Simulation summary

When Au₄SnSb in P4mm, #99 is calculated with SevenNet-l3i5 (machine-learned potential) (remark: doubtful: it relaxed to a cell whose proportions differ from the given one's by over 8%; without LO-TO splitting), the highest optical phonon frequency at Γ is 113 1/cm.
When InAlS₃ in P6₃/mmc, #194 (-2% equibiaxial strain in (101̄0)) is calculated with PBEsol (remark: doubtful), the total (electronic + ionic) dielectric constant is 24.
We ran PBEsol on InCoF₆ in R3̄, #148 (remark: doubtful: the average over energy may be far from the value at the Fermi level itself, and can even change the other way) and found that its density of states within about 0.2 eV of the Fermi energy is 0.780 states/eV per atom.
When TaMo₃S₅Te₃ in P3m1, #156 is calculated with r²SCAN+D3(BJ), the formation enthalpy is -0.8 eV/atom.
When Ga₇AlTeSe₇ in P3m1, #156 (P = 1 GPa) is calculated with GW (G₀W₀@r²SCAN), the calculated smallest direct gap is 1.936 eV.
When Zr₂AuIn₃ in R3̄m, #166 is calculated with r2SCAN, the 589 nm reflectivity is 46.46 %, the imaginary part of the refractive index at 589 nm is 2.466, the 193 nm refractive index is 1.153 and the imaginary part of the refractive index at 193 nm is 2.333.
When SrPb5Te6 in C2/m (-3% biaxial strain in the (001) plane) is calculated with HSE06, the maximum first-shell bond length around strontium is 3.285 Å and the lattice strain perpendicular to the (001) planes is 3.142 %.
We ran r²SCAN+D3(BJ) on S₂As₂O₉ in P2₁/c, #14 (P = 1 GPa) and found that its hole eff. mass (directional harmonic avg.) is 2.263 m₀.
We ran r²SCAN+D3(BJ) on Hf₃PtS₇Se in P3m1, #156 and found that its calculated density is 6.623 g/cc, its average distance from each atom to its closest neighbor is 2.507 Å, its length of lattice vector a is 3.613 Å, its c is 22.93 Å and its mean distance d_avg of the 6 nearest atoms from the Pt site is 2.402 Å.
When CdHg₇Te₈ in C2/m, #12 is calculated with r2SCAN, the density of states within about 0.4 eV of the Fermi energy is 0.467 states/eV per atom.
When Pt₂CuAl in P2/m, #10 (under uniaxial strain of +2% in the [001] direction, other dimensions fixed) is calculated with MACE-MPA-0 (machine-learned potential), the energy difference ΔE with respect to the unstrained lattice is 4.437 meV atom⁻¹ and the uniaxial stress σ (positive in tension) is 4.774 GPa.
When InGa₂S₃ in C2/m, #12 is calculated with optPBE-vdW, the formation enthalpy is -0.7 eV/atom.
We ran PBEsol on MoNi₂Zn in P4/mmm, #123 and found that its density of states within about 0.2 eV of the Fermi energy is 0.681 states/eV per atom and its ⟨v_F⟩ is 3.767 10⁵ m/s.
We ran PBEsol on Nb₂Mo₂AgCu₃ in P4mm, #99 (+1.6% equibiaxial strain in (001)) and found that its volume per atom is 15 Å³ per atom.
We ran LDA on Hf₃Zr₃PtCu in R3, #146 and found that its volume per atom is 19 Å³ per atom.
When Co₅Ru₄Ni in P3m1, #156 is calculated with PBEsol (remark: doubtful), the net spin moment is 0.6 μ_B/atom.
We ran PBEsol on MgHg₄S₂Se₃ in R3m, #160 (-2.25% equibiaxial strain in (0001)) and found that its calculated energy band gap is 0.0 eV.
We ran LDA on V₂Mn₄GeSi in P4/mmm, #123 and found that its calculated energy band gap is 0.0 eV.
We ran LDA on CdAl₂B₆ in P6/mmm, #191 and found that its formation enthalpy is 0.2 eV/atom.
We ran PBEsol on TaMoCo₆ in I4mm, #107 and found that its density of states within about 0.2 eV of the Fermi energy is 1.101 states/eV per atom.
When PbGeS2O8 in R-3m is calculated with MACE-MPA-0 (machine-learned potential), the formation enthalpy is -1.5 eV/atom.
We ran mBEEF on Ta4SnC2S in P-6m2 and found that its formation enthalpy is -0.5 eV/atom.
When BaSrAgP in F-43m is calculated with HSE06, the formation enthalpy is -0.7 eV/atom.
When Mo5Al2C2N in R-3m (at 15 GPa) is calculated with r2SCAN, the volume per atom is 12 Å³ per atom.